Within rev-vdW-DF2, O substitutional at the S site of freestanding single-layer 2H-MoS2 (remark: not checked against measurements) is found to have a formation energy when neutral (from O2 gas and α-S) of -1.36 eV.

H_ad–Ta_W complex, free-standing 2H-phase WS2 single layer was studied in rev-vdW-DF2 (remark: the same atoms are lower as another defect; not checked against measurements), where its formation energy when neutral (from bcc Ta, H2 gas and bcc W) equals -0.05 eV.

Within rev-vdW-DF2, 2H-WSe2 (monolayer, free-standing), defect: CH3_Se (remark: the same atoms are lower as another defect; not checked against measurements) is found to have a formation energy when neutral (from graphite, H2 gas and solid Se) of 3.08 eV.

Within r2SCAN+rVV10, Au on Pt's site beside a vacancy of Se in free-standing monolayer 1T-PtSe2 (remark: depends on the cell's size; a lower bound, as the guest's own compounds aren't counted; not checked against measurements) is found to have a formation energy when neutral (Pt-rich, with Au from fcc Au) of 2.61 eV and a formation energy when neutral (Se-rich, with Au from fcc Au) of 2.07 eV.

F on S's site in free-standing monolayer 1T-ZrS2 was studied in r2SCAN+rVV10 (remark: depends on the cell's size; not checked against measurements), where its formation energy when neutral (from F2 gas and α-S) equals -2.29 eV.

Within rev-vdW-DF2, Se-substitutional Te in freestanding ML 1T-SnSe2 (remark: a lower bound, as the guest's own compounds aren't counted; not checked against measurements) is found to have a formation energy when neutral (Sn-rich, with Te from solid Te) of 0.08 eV and a formation energy when neutral (Se-rich, with Te from solid Te) of 0.48 eV.

Within r2SCAN+rVV10, S-substitutional As in freestanding ML 1T-SnS2 (remark: not checked against measurements) is found to have a formation energy when neutral (from solid As and α-S) of 2.29 eV.

Se_P in free-standing monolayer phosphorene was studied in r2SCAN+rVV10 (remark: not checked against measurements), where its formation energy when neutral (from solid Se and black P) equals 0.98 eV and its formation energy when neutral (with P from the monolayer itself and the rest from the elements) equals 1.07 eV.

vacancy–impurity complex Sb_B–V_N in 2D h-BN (free-standing monolayer) was studied in HSE (remark: depends on the cell's size; not checked against measurements), where its formation energy when neutral (from solid Sb, α-B and N2 gas) equals 9.12 eV.

Within HSE, substrate-free 1L 2H-MoTe2 with one Y adatom (remark: not checked against measurements) is found to have a formation energy when neutral (from hcp Y) of 2.35 eV.

an adatom of F on free-standing monolayer GaSe was studied in rev-vdW-DF2 (remark: the same atoms are lower as another defect; not checked against measurements), where its formation energy when neutral (from F2 gas) equals -1.44 eV.

Within r2SCAN+rVV10, Si substitutional at the Se site of freestanding single-layer 2H-MoSe2 (remark: not checked against measurements) is found to have a formation energy when neutral (from diamond-structure Si and solid Se) of 2.92 eV.

Within rev-vdW-DF2, Ge_S in a puckered GeS single layer without substrate (remark: the same atoms are lower as another defect; not checked against measurements) is found to have a formation energy when neutral (from diamond-structure Ge and α-S) of 2.29 eV, a formation energy when neutral (Ge-rich) of 1.83 eV and a formation energy when neutral (S-rich) of 2.75 eV.

Cl on Se's site in free-standing monolayer WSSe (Janus 2H) was studied in rev-vdW-DF2 (remark: not checked against measurements), where its formation energy when neutral (from Cl2 gas and solid Se) equals 1.05 eV.

Within r2SCAN+rVV10, N_Te in free-standing monolayer GaTe (remark: a lower bound, as the guest's own compounds aren't counted; not checked against measurements) is found to have a formation energy when neutral (Ga-rich, with N from N2 gas) of 1.15 eV and a formation energy when neutral (Te-rich, with N from N2 gas) of 1.87 eV.

Ru on Pt's site in free-standing monolayer 1T-PtS2 was studied in r2SCAN+rVV10 (remark: not checked against measurements), where its formation energy when neutral (from hcp Ru and fcc Pt) equals 1.01 eV.

a single oxygen atom adsorbed on a suspended GaS monolayer was studied in HSE (remark: the same atoms are lower as another defect; not checked against measurements), where its formation energy when neutral (from O2 gas) equals -0.06 eV.

Within rev-vdW-DF2, a single hydrogen atom adsorbed on a suspended InSe monolayer (remark: the same atoms are lower as another defect; not checked against measurements) is found to have a formation energy when neutral (from H2 gas) of 1.54 eV.

Within r2SCAN+rVV10, Te on S's site in free-standing monolayer 1T-HfS2 (remark: a lower bound, as the guest's own compounds aren't counted; not checked against measurements) is found to have a formation energy when neutral (Hf-rich, with Te from solid Te) of -1.27 eV and a formation energy when neutral (S-rich, with Te from solid Te) of 1.33 eV.

Within r2SCAN+rVV10, Hf-substitutional W in freestanding ML 1T-HfSe2 (remark: a lower bound, as the guest's own compounds aren't counted; not checked against measurements) is found to have a formation energy when neutral (Hf-rich, with W from bcc W) of 4.41 eV and a formation energy when neutral (Se-rich, with W from bcc W) of 0.00 eV.

Within HSE, Ag on Pd's site in free-standing monolayer PdSe2 (pentagonal) (remark: a hybrid suits the metal reservoir poorly; a lower bound, as the guest's own compounds aren't counted; not checked against measurements) is found to have a formation energy when neutral (Se-rich, with Ag from fcc Ag) of 0.30 eV and a formation energy when neutral (Pd-rich, with Ag from fcc Ag) of 1.60 eV.